Simulation summary

Q: What does transition-state theory on RPBE give for a single Ir atom adsorbed on Ni(100) (remark: the same calculation in r2SCAN+rVV10 missed its lab check on barriers; the prefactor is assumed, and may be tenfold off)?
A: The adatom-surface atom exchange rate per path at 25 °C is 0.00030 s⁻¹, the adatom-surface atom exchange rate per path at 100 °C is 0.47 s⁻¹, the adatom-surface atom exchange rate per path at 250 °C is 2100 s⁻¹ and the adatom-surface atom exchange rate per path at 400 °C is 220000 s⁻¹.

Q: What does r²SCAN+rVV10 on rescaled PBEsol geometries give for the gallium impurity atom on the (110) facet of Mo [Im$\bar{3}$m] (unreconstructed, with the step along [1-11], on the vicinal (5 4 -1) surface with terraces 11.5 Å wide, one Ga per 8.1 Å of step, relative to Ga in place of a top-layer Mo atom in the terrace's middle) (remark: not checked against measurements)?
A: The relative energy of the solute on a step-edge Mo lattice site is -0.23 eV, the site energy of the solute embedded in the lower terrace in place of a top-layer molybdenum atom at the step foot is 0.87 eV, the energy of the adatom site at the step, with the extra Mo atom at its bulk chemical potential is 0.03 eV and the relative energy of the adatom-on-terrace configuration (additional Mo atom taken at the bulk energy per atom) is 0.86 eV.

Q: What does transition-state theory on r²SCAN+rVV10 give for one NO molecule in standard-density a-SiO$_2$ network prepared by the bond-switch technique (at one cell's bottleneck, in a ring of 9 Si and 9 O atoms, centred 2.1 Å from the nearest atom of the undisturbed glass, closest contact N to O 2.42 Å) (remark: not checked against measurements; the glass is a bond-switching model; the search can miss sites where the gas takes an electron or reacts; uncertain by an order of magnitude or more; a real film may be far more permeable)?
A: The common logarithm of that cell's permeation coefficient in mol/(m s Pa) for a dilute gas at 25 °C is -27.2, the common logarithm of that cell's permeation coefficient in mol/(m s Pa) for a dilute gas at 200 °C is -22.8, the common logarithm of that cell's permeation coefficient in mol/(m s Pa) for a dilute gas at 400 °C is -20.6 and the common logarithm of that cell's permeation coefficient in mol/(m s Pa) for a dilute gas at 900 °C is -18.2.

Task: estimate the DD-r²SCAN result for O on C's site next to a vacancy of C in C [Fd-3m] (in its lowest form at each charge) (remark: the spin is unsure).
Answer: V$_{rel}$ (q = -1, E$_F$ = VBM) 2.3 Å3, V$_{rel}$ (q = -1, E$_F$ = CBM) 1.4 Å3, lowest (most negative or least positive) strain derivative of the formation energy among defect orientations, (001) biaxial tension, charge state -1, Fermi level at the valence band maximum -166 meV/%, largest (most positive) strain derivative of the formation energy among defect orientations, (001) biaxial tension, charge state -1, Fermi level at the valence band maximum -23 meV/%, lowest slope of formation energy vs. tensile strain among defect orientations, uniaxial stress along [110], charge -1, Fermi level at the valence band maximum -132 meV/% and strain coefficient of the formation energy (tension positive) for uniaxial loading along [110] with free lateral relaxation, most positive over orientations, charge -1, Fermi level at E$_V$ 75 meV/%

Task: estimate the PBEsol ΔSCF on r²SCAN+rVV10 geometries result for an N atom (in a molecule with no bond to the surface; bonded to 2 C and Hf; one of 3 alike) of intact adsorbed HfCp(NMe2)3 on silicon (100) surface (2×1) whose dimers each carry one hydrogen atom and one OH group, with all the groups on the same side of the row (coverage 0.85 per nm²) (remark: its lab check passed, but had no case like this; the surface is metastable, as it has a lower form).
Answer: N 1s binding energy (referenced to the vacuum level of the adsorbate-free surface, calibrated to one measured line) 403.11 eV

Q: What does HSE06 ΔSCF on r²SCAN geometries give for the Lu-Cu pair ($\mathrm{Lu_{Hf}}$–$\mathrm{Cu_{i}}$) in monoclinic HfO$_2$ [P2$_1$/c] (charge 0, atom: Cu with 4 O at 1.89 to 2.38 Å, 3 Hf at 2.60 to 2.83 Å and 1 Lu at 2.70 Å, part of the defect) (remark: such values missed their lab check, which had only other elements)?
A: The Cu 2p binding energy minus that of copper substituting for hafnium in charge state -3 is 3.07 eV.

Q: What does ωB97M-V//ωB97X-D3(BJ) give for the gas-phase ligand exchange Rh(EtCp)(chd) + Al(CH3)3 → Rh(CH3)(chd) + Al(EtCp)(CH3)2 (chd: 1,3-cyclohexadiene)?
A: The Eckart tunneling correction factor for the highest transition state at 100 °C is 1, the Eckart tunneling correction factor for the highest transition state at 200 °C is 1, the Eckart tunneling correction factor for the highest transition state at 300 °C is 1 and the Eckart tunneling correction factor for the highest transition state at 400 °C is 1.

Q: What does DD-PBE0 give for H_i in a-InGaSnZnO (In:Ga:Sn:Zn = 2:1:1:2) (remark: a learned potential made the glass; not checked against measurements; some of its traps are shallow in r2SCAN, and may ionise in a larger cell)?
A: The standard deviation over samples of the +1/-1 transition level, between each charge's most stable site is 0.22 eV.

Q: What does r²SCAN molecular dynamics give for the recoil ejection of ZnCl from the surface of wurtzite ZnO(10$\bar{1}$0), initially bare, with O replaced by 2 Cl at 0.7 per nm² (kick along the outward normal to the group ZnCl as a whole with ligands that it shared with its neighbours, which has 2 Zn-O, 1 Zn-Cl and 1 Cl-Zn bonds to the surface and whose Zn lies 1.71 Å below the highest atom, 1.34 nm² cell at 0 K) (remark: not checked against measurements; may be off, as the trajectory didn't conserve energy well)?
A: The est. post-escape outward K.E. of ZnCl$_2$ (recoil energy 7.225 eV) is 0.17 eV.

Task: estimate the rev-vdW-DF2 result for CCHCHO adsorbed on Pt(111) (remark: this method missed its lab check).
Answer: formation energy E$_f$ with respect to gaseous CH$_4$, H$_2$O and H$_2$ 3.64 eV

Task: estimate the HSE06 result for Na replacing Zn ($\mathrm{Na_{Zn}}$) in ordered Mg$_{0.5}$Zn$_{0.5}$Se [P$\bar{4}$m2] (an ordered alloy, with the pure elements as reservoirs) (remark: a lower state may be missing; not checked against measurements).
Answer: formation energy (E$_F$ = E$_g$/2) 0.53 eV, q minimizing the formation energy E$_f$(q) at E$_F$ = E$_g$/2 above the VBM -1 e and defect formation energy at the valence band maximum (q = -1) 2.00 eV

Q: What does r²SCAN+rVV10 give for zinc blende ZnS with Mg on 41.7% of the cation sites (stress-free, one quasi-random Zn28Mg20S48 cell)?
A: The cell volume normalized per cation site is 41.25 Å3.

Task: estimate the HSE06 on r²SCAN geometries result for an O atom (bonded to 1 In, 2 Ga and 1 Zn at 1.82 to 2.52 Å) in amorphous indium gallium zinc oxide with an atomic ratio of In:Ga:Zn = 1:4:1 (defect-free, quenched sample 4) (remark: such values missed their lab check; a learned potential made the glass; the sign means little, as η is near 1).
Answer: NQCC C_Q for ¹⁷O 4.31 MHz

Q: What does PW6B95-D3(BJ)//ωB97X-D3(BJ) give for a ligand-exchange intermediate for ZrHCl$_3$(g) + BH$_3$(g) → ZrH$_2$Cl$_2$(g) + BH$_2$Cl(g) (singlet, with both the old and the new bonds) (remark: not checked against measurements)?
A: The enthalpy relative to the separated reactants at 298 K is -96.7 kJ mol⁻¹.

Task: estimate the r2SCAN result for an In atom (bonded to 6 O; 2.68 Å from the defect) at interstitial H (charge +1; as a hydroxyl; nearest metals In at 2.7 Å, In at 2.8 Å, Zn at 2.8 Å, Zn at 2.8 Å and Ga at 3.1 Å) in amorphous indium gallium zinc oxide with an atomic ratio of In:Ga:Zn = 2:1:3 (remark: such values missed their lab check, which had only other elements; a learned potential made the glass; includes a lasting rearrangement of the glass).
Answer: QCC C_Q for In-115 75 MHz and electric-field-gradient (EFG) asymmetry η 0.36

Task: estimate the r2SCAN result for Al$_2$Pt [Fm$\bar{3}$m] (fluorite-type structure, in compression along [111], other stresses relaxed) (remark: past the first instability in r2SCAN).
Answer: E$_{strain}$ at 20% compressive strain 350.4 meV per atom, E$_{strain}$ at 22% compressive strain 428.2 meV per atom and E$_{strain}$ at 24% compressive strain 509.3 meV per atom

Q: What does r²SCAN+rVV10 give for a surface Ta atom (bonded to 10 Ta, and to 2 Si of the adsorbate; level with the adsorbate-free surface's top heavy atom) beside the adsorbed product of the step Si2H6 → SiH3* + SiH3* on bare Ta(110) (coverage 0.81 per nm²) (remark: the product may have lower forms)?
A: The shortest Ta–Ta bond is 2.82 Å, the max. Ta-Ta bond distance is 3.32 Å and the substrate–adsorbate bond distance d(Ta–Si) is 2.57 Å.

Q: What does rev-vdW-DF2 give for the band of the symmetric C-H stretch of CH3 bonded to N (6 modes per cell) at the reacting site after the step S-H* + Hf(NMe2)4 → S-Hf(NMe2)3* + HNMe2 on dimerized Ge(100)-(2×1) slab with one Ge–SH and one Ge–H bond per dimer (all Ge–SH on the same side of the row) (1.3 nm² cell) (remark: the product may have lower forms)?
A: The intensity-weighted band centre (harmonic) is 2862 1/cm.

Task: estimate the r2SCAN result for an extra Ti atom in amorphous Cu50Zr50 (relaxed from the largest voids, mean over sites) (remark: a learned potential made the glass).
Answer: Ti Bader charge at the local minimum 0.28 e, Bader volume of Ti at its equilibrium site 15.6 Å3, on-site magnetic moment of titanium in its relaxed configuration 0.5 μB and nearest-neighbour distance from Ti at its equilibrium position 2.52 Å

Task: estimate the r²SCAN+rVV10 result for the reaction Si-O + H2S → Si-SH + H-O of one molecule with one Si-O bond in fluorosilicate glass (SiOF) with 7% F (modelled as Si36F8O68) (at one 1.61 Å bond picked as typical, with the attacked Si bonded to 4 O, and the leaving O to 2 Si at an angle of 168° to the bond) (remark: not checked against measurements; the glass is a bond-switching model).
Answer: E(pre-reaction complex) − E(empty glass) − E(free molecule) 0.12 eV

Task: estimate the r2SCAN result for Hg replacing Ge ($\mathrm{Hg_{Ge}}$) in rutile GeO$_2$ (net spin 1 μB at charge +1 and 2 μB at charge 0) (remark: one charge would lose its carrier to a band; from an extrapolated curve; such values missed their lab check).
Answer: structural relaxation energy of the q = +1 state from the atomic positions of the q = 0 state 0.66 eV and HR factor, q = +1, starting at the q = 0 geometry 10

Q: What does HSE06 on r²SCAN geometries give for a Ga atom (bonded to 4 O; 3.61 Å from the defect) at an O vacancy with one H 3.5 Å away (charge -1; as H on metal; the missing O was bonded to 3 In and 1 Ga; the metals nearest to the vacant site are In at 1.6 Å, In at 1.8 Å, In at 2.2 Å, Zn at 3.5 Å and Ga at 3.6 Å) in amorphous InGaZnO$_4$ (remark: such values missed their lab check; a learned potential made the glass; metals trap two of the electrons, and in HSE06 such forms are almost never as stable as charge +1)?
A: The C_Q(⁷¹Ga) is -12.7 MHz.

Task: estimate the r²SCAN+rVV10 result for magnesium-doped tetragonal Hf$_{0.5}$Zr$_{0.5}$O$_2$ (space group P42/nmc) with Mg on 6.25% of its cation sites and compensating vacancies on 3.12% of its O sites (clamped to the polar phase's (111) plane at -2% biaxial strain, in its own lowest orientation, one quasi-random Hf15Zr15Mg2O62 cell) (remark: the tetragonal cell is distorted, and is tetragonal only on average).
Answer: cell volume normalized per cation site 33.13 Å3 and in-plane film stress, averaged over the two in-plane directions (tensile > 0) -1.2 GPa

Task: estimate the r2SCAN result for Mg_Zr in a-Ni$_{50}$Zr$_{50}$ (mean over sites) (remark: this method missed its lab check; a learned potential made the glass; only 2 sites gave a value; sites were chosen for an easy hop of the host's atom).
Answer: vacancy-hop activation energy relative to Zr self-diffusion (migration barrier difference minus binding energy) 0.07 eV

Q: What does LC-ωPBE-D3(BJ)/SMD//B3LYP-D4 give for the aqueous cleavage of the Sn-O bond of Sn(OH)3-OIn(OH)2(H2O) (a cluster model of an oxide of In, Ga, Zn or Sn, such as IGZO or ITO) by HF with H3O⁺ (3 further explicit waters, etchant at 1 mol/L, its parts already together, a path on which the metal first binds the new group) (remark: this method missed its lab check; the metal has fewer neighbors than in many solids, so may react far more easily than its film; the metal may hold too few waters; ωB97M-V's barriers on metals are below measured ones; forms with a further bridge, which can be much lower, were left out)?
A: The log10 of the Eyring rate constant per bond (s⁻¹) at 25 °C and 1 M preassociated etchant is 3.4.

Task: estimate the r²SCAN+rVV10//rev-vdW-DF2 result for the transfer of one hydrogen atom from SiH$_2$I$_2$* to the surface, leaving SiHI$_2$*, on Cl-modified NiSi(111) (Ni/Si-terminated, 6.9 preadsorbed Cl/nm²) (1.16 nm² cell) (remark: the same calculation in rev-vdW-DF2 missed its lab check on clean surfaces' barriers).
Answer: transition-state energy relative to the gas-phase reactant 0.34 eV

Task: estimate the PBEsol ΔSCF on r²SCAN+rVV10 geometries result for a surface N atom (bonded to 2 Si, and to Ge of the adsorbate; 0.3 Å below the adsorbate-free surface's top heavy atom) beside reacted GeH4 (split into GeH3 (on N and Si) and H (on Si)) on clean β-Si$_3$N$_4$(0001) surface (coverage 0.67 per nm²) (remark: its lab check passed, but had no case like this; the surface is metastable, as it has a lower form; other products may be lower).
Answer: N 1s binding energy (referenced to the vacuum level of the adsorbate-free surface, calibrated to one measured line) 403.61 eV and binding energy offset of the nitrogen 1s photoemission peak from the substrate's own peak 0.80 eV

Task: estimate the r²SCAN+rVV10 result for a bilayer of HfSSe (Se-Hf-S from the bottom) on HfSSe (S-Hf-Se from the bottom) in AbC AbC stacking (sites lettered from the bottom, anions in capitals) (remark: not checked against measurements).
Answer: interlayer gap Δz between the interfacial atomic planes 3.130 Å, wavenumber of the rigid-layer shear mode 15.5 1/cm and wavenumber of the rigid-layer breathing mode 28.5 1/cm

Q: What does HSE06 give for an interstitial Mo atom ($\mathrm{Mo_{i}}$) in wurtzite GaN [P6$_3$mc] (charge +2, spin 1, about Cs symmetry, nucleus: N with 3 Ga at 1.93 to 1.96 Å and 1 Mo at 2.08 Å, 2.08 Å from the atom with the most spin)?
A: The PAW-sphere p spin population of the atom is 0.081 electrons.

Q: What does PW6B95-D3(BJ)//ωB97X-D3(BJ) give for the exit-channel complex of the gas-phase ZrH$_2$F$_2$ + SiH$_4$ → ZrH$_3$F + SiH$_3$F ligand exchange (singlet) (remark: not checked against measurements)?
A: The enthalpy relative to the separated reactants at 298 K is 72.7 kJ mol⁻¹.

Q: What does HSE06 on r²SCAN+rVV10 geometries give for rock salt GaN with Li on 4.17% of the cation sites and Si on 8.33% of the cation sites (stress-free, one quasi-random Ga42Si4Li2N48 cell) (remark: the same calculation in r2SCAN+rVV10 missed its lab check)?
A: The energy relative to the wurtzite-type (B4) structure is 877.2 meV per formula unit.

Q: What does PW6B95-D3(BJ)//ωB97X-D3(BJ) give for the gas-phase protolysis Ru(CH3)Cp(CO)2 + HCl → Ru(CH3)Cl(CO)2 + CpH (remark: the same calculation in ωB97M-V missed its lab check on transition metals' reaction enthalpies)?
A: The Δ$_r$H(298 K) is 115.3 kJ mol⁻¹.